Calculated properties

According to r2SCAN, Cu2HgCl4 (I-42m) has a bulk modulus B of 20 GPa.
At the HSE06 level, ordered Hf₀.₅Ti₀.₅O₂ (P4̄m2, tetragonal) shows a theoretical E_gap of 3.94 eV. Experimentally, Hf0.5Ti0.5O2 (orthorhombic, Pbcn) has an optical gap of 3.42 eV (film, annealed, indirect allowed transition, XPS Hf:Ti 0.38:0.62, optical absorption).
According to PBE, alpha-quartz SiO2 (P3221) has a ΔE relative to Cc of 7.85 meV atom⁻¹.
According to PBEsol, HfO₉Pb₃Zr₂ (Cmmm, orthorhombic) has a ΔEf of -2.51 eV atom⁻¹.